Calculated properties

According to vdW-DF, ordered Ba0.5Sr0.5FeO3 in P4/mmm, #123 (remark: doubtful) has a spin polarisation near the Fermi level of -24.55 %. According to GGA-PBEsol, Co3Sn2Sb in P4/mmm, #123 has a spin polarisation near the Fermi level of -44.65 % and a largest spin moment on one atom of 0.622 μB. At the MGGAC level, NiAgB2F8 in P-3m1, #164 shows a spin polarisation near the Fermi level of -75.82 % and a largest spin moment on one atom of 1.286 μB. According to r2SCAN meta-GGA, Y2Co6Al3B in P-6m2, #187 (-3% strain along the [0001] axis, no transverse cell relaxation) (remark: doubtful) has a spin polarisation near the Fermi level of -45.30 %, an energy relative to the unstrained cell of 9.808 meV/atom and a uniaxial stress, positive in tension of -7.807 GPa. According to HSE06 hybrid DFT, CoPt7 in Fm-3m, #225 ((001) biaxial strain, ε = +1%) has a spin polarisation near the Fermi level of -14.48 % and a largest spin moment on one atom of 2.526 μB. According to rMS-RPBEl, PuIn2 in Fd-3m, #227 has a spin polarisation near the Fermi level of 79.85 % and a largest spin moment on one atom of 5.560 μB. According to MS1, RbPrSe2 in R-3m, #166 has a spin polarisation near the Fermi level of 100 %. At the MS0 level, UMn2Ge2 in I4/mmm, #139 shows a spin polarisation near the Fermi level of 68.18 % and a largest spin moment on one atom of 2.126 μB.